DFT results

1. CH2CHC on Ir(211): rev-vdW-DF2 shortest C-Ir distance (adsorbate C, surface Ir) 2.03 Å, largest C-C bond length inside the adsorbate 1.49 Å, C-H bond length of the adsorbed species 1.10 Å